{"compound": "F-terminated amorphous Al2O3 (7.2 F nm⁻²)", "system": "O atom (bonded to H and C; donating an H bond to F) of intact adsorbed HCOOH, adsorbed at an areal density of 0.90/nm²", "method": "r2SCAN ΔSCF on r2SCAN+rVV10 geometries", "remark": "not checked against measurements; one small patch, and a learned potential made the glass; the surface is metastable, as it has a lower form; less sure, as electrons probably drifted into a level that the hole pulls down", "core-level O 1s binding-energy shift (relative to O bonded to H and C in gaseous HCOOH) [eV]": 0.65, "final-state (screening) part of the O 1s shift (relative to O bonded to H and C in gaseous HCOOH) [eV]": -1.17}